Calculated properties

monoclinic Ag2(SO4)F [C2, no. 5] by r²SCAN+rVV10 → elastic constant (C46) -0.3 GPa
orthorhombic W-Mo-Fe compound WMo2Fe [Cmmm, no. 65] by r2SCAN → elastic constant (C11) 435 GPa, elastic constant (C12) 167 GPa, elastic constant (C13) 170 GPa, elastic constant (C22) 398 GPa, elastic constant (C23) 170 GPa, elastic constant (C33) 369 GPa
tetragonal Cr-Rh-Zn compound CrRh2Zn [P4/mmm, no. 123] by r2SCAN → elastic constant (C11) 249 GPa, elastic constant (C12) 184 GPa, elastic constant (C13) 165 GPa, elastic constant (C33) 273 GPa, elastic constant (C44) 125 GPa, elastic constant (C66) 133 GPa
orthorhombic ZnGaON [Pmc21, no. 26] by r2SCAN → elastic constant (C11) 267 GPa, elastic constant (C12) 127 GPa, elastic constant (C13) 100 GPa, elastic constant (C22) 254 GPa, elastic constant (C23) 89.5 GPa, elastic constant (C33) 290 GPa
Bi2O2S [I4/mmm] by r2SCAN (remark: elastically unstable) → elastic constant (C11) 177 GPa, elastic constant (C12) 79.9 GPa, elastic constant (C13) 45.0 GPa, elastic constant (C33) 146 GPa, elastic constant (C44) -8.3 GPa, elastic constant (C66) 66.2 GPa
monoclinic Y4GaPTe2 [P2/m, no. 10] by r²SCAN+rVV10 → elastic constant (C11) 124 GPa, elastic constant (C12) 37.2 GPa, elastic constant (C13) 44.8 GPa, elastic constant (C22) 117 GPa, elastic constant (C23) 50.8 GPa, elastic constant (C33) 112 GPa
trigonal Mn2Os(CN)6 [P-31m, no. 162] by r2SCAN → elastic constant (C11) 90.0 GPa, elastic constant (C12) 42.4 GPa, elastic constant (C13) 67.0 GPa, elastic constant (C33) 128 GPa, elastic constant (C44) 48.6 GPa, elastic constant (C15) -10.8 GPa
triclinic C3H10BaNO9P3 [P-1, no. 2] by r²SCAN+rVV10 → elastic constant (C44) 19.2 GPa, elastic constant (C55) 14.9 GPa, elastic constant (C66) 14.7 GPa, elastic constant (C14) 4.9 GPa, elastic constant (C15) 1.4 GPa, elastic constant (C16) -5.3 GPa
Zr2CoCuZn [P21/m] by r2SCAN → elastic constant (C11) 139 GPa, elastic constant (C12) 109 GPa, elastic constant (C13) 81.4 GPa, elastic constant (C22) 174 GPa, elastic constant (C23) 87.0 GPa, elastic constant (C33) 196 GPa
triclinic C28H18N6O10Zn2 [P-1, no. 2] by r²SCAN+rVV10 → elastic constant (C11) 32.9 GPa, elastic constant (C12) 23.4 GPa, elastic constant (C13) 9.4 GPa, elastic constant (C22) 109 GPa, elastic constant (C23) 19.6 GPa, elastic constant (C33) 42.2 GPa
Hf2N2S [P63/mmc] by r2SCAN → elastic constant (C11) 299 GPa, elastic constant (C12) 165 GPa, elastic constant (C13) 103 GPa, elastic constant (C33) 287 GPa, elastic constant (C44) 80.5 GPa
triclinic V-Mo compound V13Mo2 [P-1, no. 2] by r2SCAN → elastic constant (C45) -1.4 GPa, elastic constant (C46) -10.6 GPa, elastic constant (C56) -0.9 GPa
InAlI4 [P21/m] by r²SCAN+rVV10 → elastic constant (C11) 19.2 GPa, elastic constant (C12) 7.8 GPa, elastic constant (C13) 6.2 GPa, elastic constant (C22) 24.6 GPa, elastic constant (C23) 4.7 GPa, elastic constant (C33) 18.7 GPa
monoclinic TlBSe3 [Cc, no. 9] by r2SCAN → elastic constant (C44) 5.4 GPa, elastic constant (C55) 13.7 GPa, elastic constant (C66) 9.5 GPa, elastic constant (C15) -5.8 GPa, elastic constant (C25) 0.6 GPa, elastic constant (C35) -16.5 GPa
C10H12S4 [P-1] by r²SCAN+rVV10 → elastic constant (C24) 3.0 GPa, elastic constant (C25) 0.8 GPa, elastic constant (C26) -2.3 GPa, elastic constant (C34) -2.1 GPa, elastic constant (C35) 2.3 GPa, elastic constant (C36) -1.4 GPa
monoclinic K2MnPO3F4 [P21/c, no. 14] by r²SCAN+U → elastic constant (C44) 12.3 GPa, elastic constant (C55) 11.9 GPa, elastic constant (C66) 9.1 GPa, elastic constant (C15) -2.2 GPa, elastic constant (C25) 6.1 GPa, elastic constant (C35) -1.0 GPa
Y3Ga [Immm] by r2SCAN → elastic constant (C11) 92.7 GPa, elastic constant (C12) 32.9 GPa, elastic constant (C13) 37.4 GPa, elastic constant (C22) 95.2 GPa, elastic constant (C23) 13.8 GPa, elastic constant (C33) 106 GPa
orthorhombic Hf-Nb-In compound HfNb4In [Cmmm, no. 65] by r2SCAN → elastic constant (C44) 48.7 GPa, elastic constant (C55) 53.4 GPa, elastic constant (C66) 66.5 GPa
monoclinic titanium nickel palladium arsenide Ti3Ni3PdAs4 [Pm, no. 6] by r2SCAN → elastic constant (C11) 204 GPa, elastic constant (C12) 107 GPa, elastic constant (C13) 99.9 GPa, elastic constant (C22) 222 GPa, elastic constant (C23) 115 GPa, elastic constant (C33) 270 GPa
Sc3RhPtGa3Ge [P-6] by r2SCAN → elastic constant (C11) 190 GPa, elastic constant (C12) 76.0 GPa, elastic constant (C13) 103 GPa, elastic constant (C33) 152 GPa, elastic constant (C44) 74.1 GPa
hexagonal Zr-Rh-Pd-Al compound Zr3RhPd2Al3 [P-62m, no. 189] by r2SCAN → elastic constant (C11) 213 GPa, elastic constant (C12) 101 GPa, elastic constant (C13) 139 GPa, elastic constant (C33) 164 GPa, elastic constant (C44) 75.0 GPa
monoclinic Sc-Ga-Bi compound Sc8Ga2Bi [C2/m, no. 12] by r2SCAN → elastic constant (C46) 8.0 GPa
C14H14O7Zn [P21] by r²SCAN+rVV10 → elastic constant (C11) 26.3 GPa, elastic constant (C12) 9.7 GPa, elastic constant (C13) 19.4 GPa, elastic constant (C22) 23.1 GPa, elastic constant (C23) 11.1 GPa, elastic constant (C33) 87.1 GPa
monoclinic hafnium cobalt nickel phosphide Hf4CoNiP2 [Pm, no. 6] by r2SCAN → elastic constant (C46) 8.9 GPa